Computed values

LiAg2Al in No. 123, +0.5% (001) biaxial strain; PBE (remark: without LO-TO splitting); maximum zone-center phonon frequency (no LO-TO splitting): 352 cm-1